gaseous W(OMe) (name: methoxotungsten) was studied in binary-encounter-Bethe (BEB) theory on Hartree-Fock orbitals with an ωB97M-V threshold (remark: not checked against measurements; Hartree-Fock's electronic state may differ from DFT's; a ground state's spin is unsure), where its peak electron-impact total ionization cross section (TICS) equals 9.83 Å² and its E(σ$_{max}$) for electron-impact ionization equals 69 eV. Within binary-encounter-Bethe (BEB) theory on Hartree-Fock orbitals with an ωB97M-V threshold, gaseous CoCl2(C2H4) (name: dichloro(ethylene)cobalt) (remark: not checked against measurements; Hartree-Fock's electronic state may differ from DFT's) is found to have a peak electron-impact total ionization cross section (TICS) of 13.8 Å² and an E(σ$_{max}$) for electron-impact ionization of 76 eV. gaseous SH(OiPr) (name: hydrido(isopropoxo)sulfur) was studied in binary-encounter-Bethe (BEB) theory on Hartree-Fock orbitals with an ωB97M-V threshold (remark: not checked against measurements), where its peak electron-impact total ionization cross section (TICS) equals 12.9 Å² and its E(σ$_{max}$) for electron-impact ionization equals 77 eV. gaseous OiPr (name: isopropoxyl radical) was studied in binary-encounter-Bethe (BEB) theory on Hartree-Fock orbitals with an ωB97M-V threshold, where its peak electron-impact total ionization cross section (TICS) equals 8.92 Å². Within binary-encounter-Bethe (BEB) theory on Hartree-Fock orbitals with an ωB97M-V threshold, gaseous AsH2(NH2) (name: aminoarsine) (remark: not checked against measurements) is found to have a peak electron-impact total ionization cross section (TICS) of 7.20 Å² and an E(σ$_{max}$) for electron-impact ionization of 66 eV. Within binary-encounter-Bethe (BEB) theory on Hartree-Fock orbitals with an ωB97M-V threshold, gaseous IrClBr3 (name: tribromochloroiridium) (remark: not checked against measurements; its ionization threshold is unsure; Hartree-Fock's electronic state may differ from DFT's; a ground state's spin is unsure) is found to have a peak electron-impact total ionization cross section (TICS) of 18.7 Å² and an E(σ$_{max}$) for electron-impact ionization of 68 eV. Within binary-encounter-Bethe (BEB) theory on Hartree-Fock orbitals with an ωB97M-V threshold, gaseous Ga(SiH3)2 (name: bis(silyl)gallium) (remark: not checked against measurements) is found to have a peak electron-impact total ionization cross section (TICS) of 12.6 Å² and an E(σ$_{max}$) for electron-impact ionization of 58 eV. gaseous Ir(PF3)3 (name: tris(trifluorophosphine)iridium) was studied in binary-encounter-Bethe (BEB) theory on Hartree-Fock orbitals with an ωB97M-V threshold (remark: not checked against measurements; Hartree-Fock's electronic state may differ from DFT's), where its peak electron-impact total ionization cross section (TICS) equals 19.8 Å² and its E(σ$_{max}$) for electron-impact ionization equals 106 eV.